DFT results

Formula, Symmetry, Case, Functional, Remark, Result
bare (0001)-oriented ruthenium surface, -, "surface Ru atom (bonded to 9 Ru, and to Cl of the adsorbate; level with the adsorbate-free surface's top heavy atom; one of 2 alike) beside intact adsorbed Si(nPr)Cl3, adsorbed at a surface density of 0.99 × 10¹⁴ per cm²", r2SCAN on r2SCAN+rVV10 geometries, "at best metastable, as a reacted form is lower", "Bader charge of Ru (ground state) 0.01 e; Bader charge of Ru (with the core hole, counting its charge) -0.25 e"
single interstitial Ru atom in a-Hf2Si2O5N2, -, "charge +2 e, most stable site in each amorphous cell, cell-averaged", r2SCAN meta-GGA, a learned potential made the glass, Bader charge of Ru 0.97 e; net spin moment 1 μB
divanadium nitride, "P-31m, No. 162", "vacancy-mediated ruthenium diffusion, occupying the V lattice site, associated with a missing V atom", r2SCAN meta-GGA, -, Bader charge of Ru (at the transition state) -0.24 e; magnetic moment of Ru (at the transition state) 0.0 μB; relaxation volume (at the transition state) 1.1 Å³; shortest Ru-N distance (at the transition state) 2.00 Å
clean RuAl(110) surface, -, "surface Ru atom (bonded to 6 Al and 4 Ru, and to 2 C of the adsorbate; 0.2 Å above the adsorbate-free surface's top heavy atom) beside intact adsorbed W(CO)6, adsorbed at a surface density of 1.00 × 10¹⁴ per cm²", r2SCAN on r2SCAN+rVV10 geometries, "at best metastable, as a reacted form is lower", "Bader charge of Ru (ground state) -1.03 e; Bader charge of Ru (with the core hole, counting its charge) -1.01 e"